DFT results

formula, case, theory, remark, result
gaseous PHBr, name: bromohydridophosphorus, CCSD(T)//ωB97X-D3(BJ), not checked against measurements, vertical ionization energy 8.97 eV; adiabatic ionization energy 8.89 eV; vertical electron affinity 1.44 eV; adiabatic electron affinity 1.59 eV; anion vertical detachment energy 1.66 eV
Σ31 (51-60)[0001] symmetric tilt grain boundary in hcp Ru, -, RPBE, the same calculation in r2SCAN missed its lab check; a lower structure may exist, grain boundary energy 1.801 J/m²